Simulation summary

formula  space group  case  theory  remark  result
triuranium octaoxide (U3O8)  P-31m, No. 162  -  PBEsol+U+SOC  -  largest on-site spin moment 0.576 μB; largest absolute orbital contribution to an atom's magnetic moment 1.440 μB
ferric iodide (FeI3)  C2/m, No. 12  -  LDA  -  largest on-site spin moment 3.275 μB
wurtz-stannite MnCu2SiSe4  -  -  PBEsol  -  largest on-site spin moment 4.133 μB
HfCrF6  I4/mmm, No. 139  ferromagnetic  r2SCAN  -  largest on-site spin moment 3.761 μB
plutonium(III) oxysulfide (Pu2O2S)  P-3m1, No. 164  -  PBEsol  -  largest on-site spin moment 4.201 μB
MnGaNO  Pca21  -  PBEsol  not the ground state  largest on-site spin moment 4.338 μB; median optical transition energy E_med 5.497 eV
CoGeF4  C2/c, No. 15  -  PBE0  -  largest on-site spin moment 2.709 μB
MoV2CrO6  R3, No. 146  ε_biax = -2.4% in the (0001) plane  HSE06  doubtful  largest on-site spin moment 2.620 μB
MnMg2TeO6  P1, No. 1  ++− spin pattern  optPBE-vdW  -  largest on-site spin moment 4.362 μB; relative total energy (ferromagnetic start = 0) -24.56 meV per Mn atom
PtSn2VS8  P-3m1, No. 164  ferromagnetic  HSE06  -  largest on-site spin moment 1.191 μB
YCr2AlO6  R3  -  r²SCAN+rVV10  -  largest on-site spin moment 2.572 μB
KCdCrBr6  P312  +1% biaxial strain in the (0001) plane, other dimensions held  HSE06  -  largest on-site spin moment 3.062 μB; energy relative to the unstrained structure 1.014 meV per atom; mean in-plane stress σ∥ (positive = tensile) 0.498 GPa
CuNpSe2  P21/c, No. 14  -  LDA  -  largest on-site spin moment 3.555 μB
elpasolite CrKCs2F6  -  -  PBEsol+SOC  -  largest on-site spin moment 2.792 μB; largest absolute orbital contribution to an atom's magnetic moment 0.036 μB
BiMn2Na3O6  C2, No. 5  ε_biax = +0.75% in the (001) plane  EV93  -  largest on-site spin moment 3.588 μB
MoBaSe3  P63/mmc, No. 194  -  HSE06  -  largest on-site spin moment 1.527 μB